Simulation summary

[PBE+D3(BJ)] CdBr2 (cadmium bromide) (No. 166), same cell size and shape as CdCl2: lowest q = 0 optical phonon frequency ν_opt (minus sign if imaginary) = 95.73 cm-1, mean clamped-ion dielectric constant = 4.726, orientationally averaged refractive index in the long-wavelength limit = 2.174 [measured: unstrained CdBr2 (R-3m): refractive index 2.027 (at 589 nm, middle principal value)]